Computed values

hydrogen interstitial (H_i) in the vicinity of the monolayer WSe2/a-HfO2 interface, 0.3 Å into the monolayer WSe2 from interface 1, bonded to 1 O at charge +1, bonded to 1 Hf at charge -1 by HSE06+D3(BJ) (remark: one site in one model) → length of the H atom's shortest bond, to Hf (charge state 0) 2.108 Å